Formula & Symmetry & System & Theory & Result \\
\hline
Cu4Sn2Te5S & Cm & - & MACE-MPA-0 (machine-learned potential) & volume per atom 28 Å^3/atom \\
keatite (SiO2) & P43212 & +2.4% shear strain between [001] and [110] & GGA-PBEsol & energy relative to the unstrained structure 0.661 meV per atom; shear component of the stress tensor 0.619 GPa \\
Ge4Si3 & R3m & - & r²SCAN & ρ 4.125 g/cm^3; average nearest-neighbor distance 2.400 angstrom; lattice parameter a 3.936 angstrom; length of lattice vector c 67.47 angstrom; mean Ge-site bond distance (CN = 4) 2.419 angstrom \\
Pb2SnHg2S5 & R3m & - & HSE & calculated energy gap 0.3 eV \\
Ag5Li3 & P4/mmm & (110)-plane biaxial strain: +1% & r²SCAN & density of states within about 0.2 eV of the Fermi energy 0.323 states/eV per atom; energy relative to the unstrained structure 0.234 meV per atom; avg. in-plane stress (+ = tension) 0.367 GPa \\
TaMo3 & Fm-3m & - & PET-OMat-S (machine-learned potential) & volume per atom 16 Å^3/atom \\
cadmium hexafluorozirconate & P-31c & (0001)-plane biaxial strain: -1.5% & PET-MAD-S 1.6 (machine-learned potential) & volume per atom 15 Å^3/atom \\
Ga3AlSe3S & P3m1 & at a pressure of 1.5 GPa & rev-vdW-DF2 & calculated energy gap 0.9 eV \\